First-principles data

Q: What does DFT-HSE06 give for CsRbCo2Cl8 [P-1]?
A: The calculated bandgap energy is 2.58 eV.

Task: estimate the DFT-r2SCAN result for PtIn5 [P2_1/m].
Answer: (ρλ)_max (worst transport axis) 17.9 ×10⁻¹⁶ Ω m²

Q: What does DFT-r2SCAN give for Zr3Ni4Ge2Si2 [Immm]?
A: The nearest-neighbour Ni–Si distance is 2.36 Å, the nearest-neighbour Ni–Ge distance is 2.42 Å, the nearest-neighbour Zr–Ge distance is 2.73 Å and the nearest-neighbour Zr–Ni distance is 2.75 Å.

Q: What does DFT-r2SCAN give for Ba4Nb2O9 [P-3m1]?
A: The C11 is 167 GPa, the C12 is 58.9 GPa, the C13 is 51.1 GPa, the C33 is 120 GPa, the C44 is 41.8 GPa and the C14 is 2.2 GPa.